Simulation summary

* Ca2TiGeAs4 (space group I-4): PBEsol volume per atom 24.4 Å3/atom
* Cr-Al compound CrAl5 (space group R-3c): PBE density of states N(E) averaged over approximately E_F ± 0.4 eV 0.365 states/eV per atom
* VH (space group Fm-3m), on the lattice of NiH: PBEsol average nearest-neighbor distance ⟨d_NN⟩ 1.835 Å, mean bond length between the V site and its 6 nearest neighbours 1.835 Å
* AuTe2I (space group Pmma), +1.5% strain along the [001] axis, no transverse cell relaxation: r2SCAN E_strained − E_unstrained 1.159 meV per atom, uniaxial tensile stress (negative in compression) 0.790 GPa
* Ba2AuInCl8 (space group P4mm): LDA density of states N(E) averaged over approximately E_F ± 0.4 eV 0.123 states/eV per atom
* Sr2Hg3Mn7O14 (space group C2/m): PBE+U largest atomic spin magnetic moment 3.970 Bohr magnetons
* gallium titanium tantalum oxide GaTiTaO6 (space group P42nm), P = 7.5 GPa: PBE volume change -3.351 %
* SrTi2SnO6 (space group P4/mmm): MACE-MPA-0+D3(BJ) (machine-learned potential) volume per atom 12.0 Å3/atom
* VReS3Te (space group P3m1): vdW-DF-C09 net magnetic moment μ 0.11 μ_B/atom
* GeSiN2O (space group P21), +0.75% biaxial strain in the (100) plane: revPBE+D3(BJ)-ATM calculated bandgap 3.73 eV
* B1 KCl, under biaxial strain of -3.6% in the (001) plane, other dimensions fixed: GW (G0W0 from PBE) calculated smallest valence-to-conduction band gap at the same k-point 8.062 eV; vs experimental value: unstrained KCl (NaCl type, Fm-3m): band gap = 8.5 eV
* In2GaAlSb4 (space group R3m): PBEsol stiffness matrix element C44 21.26 GPa, isotropic Poisson ratio (VRH) 0.284, empirical Vickers hardness estimate 3.575 GPa, polycrystalline longitudinal elastic wave velocity v_l 3.842 km/s, S-wave velocity of the polycrystalline material 2.111 km/s, elastic-constant Debye temperature T_D 221.2 K
* potassium niobium sulfide KNbS3 (space group R3m): PET-MAD-S 1.6+D3(BJ) (machine-learned potential) volume per atom 23.3 Å3/atom
* cobalt nickel silicide CoNiSi4 (space group R-3m), +0.75% uniaxial strain parallel to [0001]: PBEsol lattice parameter a 3.762 Å, c 18.64 Å, density 5.012 g/cm3, average nearest-neighbor distance ⟨d_NN⟩ 2.296 Å, shortest Ni–X distance (X in the first shell) 2.322 Å, longest Ni–X distance (X = first-shell neighbor) 2.358 Å
* CsCl-type TiAl: PET-OMat-S (machine-learned potential) ΔE relative to the CuPt-type structure -55.94 meV per atom
* yttrium scandium aluminum nitride Y2Sc3AlN6 (space group C2/m), P = 15 GPa: PBE longest N–X distance (X = first-shell neighbor) 2.356 Å, volume change -6.843 %